* TiZrSnS$_2$Se$_4$ in Cm, monoclinic: HSE06+D3(BJ) theoretical energy band gap 0.77 eV
* Ta$_2$W$_4$Mo in R$\bar{3}$m, rhombohedral: rVV10 density of states N(E) averaged over approximately E$_F$ ± 0.2 eV 0.400 states/eV per atom